| Compound | Space group | Functional | Result |
|---|---|---|---|
| SbGaSO6 | P312 | r2SCAN+D3(BJ) | average electron effective mass 0.63 mₑ |
| intermetallic NbAl | Fd-3m | MS2 | mean density of states in a window of roughly ±0.2 eV centred on EF 0.730 states/eV per atom; mean carrier speed at the Fermi energy 4.014 10⁵ m/s |